DFT results

gaseous NiCl2(NHMe2) by ωB97M-V//PBE0-D3(BJ) -> spin multiplicity of the ground state 3
gaseous Al(CH3CH(CH2)O)(CH3)2 by ωB97M-V//ωB97X-D3(BJ) -> ground-state multiplicity 2
gaseous SCl3⁺, cation of: sulfur trichloride by ωB97M-V//ωB97X-D3(BJ) -> ground-state multiplicity 1
gaseous Bi(NMe2)2 by ωB97M-V//PBE0-D3(BJ) -> spin multiplicity of the ground state 2
gaseous Ti(NH2)(NMe2), name: amido(dimethylamido)titanium by ωB97M-V//ωB97X-D3(BJ) (remark: a structure keeps a stray imaginary mode) -> ground-state multiplicity 3
gaseous GaH(NMe2)⁻, anion of: (dimethylamido)hydridogallium by ωB97M-V//ωB97X-D3(BJ) -> ground-state multiplicity 1
gaseous InMe(hfac)⁺, cation of: (hexafluoroacetylacetonato)(methyl)indium by ωB97M-V//ωB97X-D3(BJ) -> ground-state multiplicity 1
gaseous Si(O)Me⁺, cation of: methyloxosilicon by ωB97M-V//ωB97X-D3(BJ) -> ground-state multiplicity 1